DFT-r2SCAN predicts that ScGa₃O₆ in P2₁/m has a volume of 11 Å^3/atom.